First-principles data

amorphous Al2O3 between TaN(001) electrodes with 4.8 more O per nm², N atom (bonded to 5 Ta at 2.06 to 2.26 Å; in the electrode's outer plane) in a stack by LAK ΔSCF on r2SCAN geometries (remark: atoms' shifts narrowly missed their lab check; one small model of the interface; the stack has a lower, rebuilt form) => BE(N 1s) from the Fermi level after calibration against a single measured line 397.97 eV, relative N 1s binding energy (mean line inside the electrode set to zero) -0.13 eV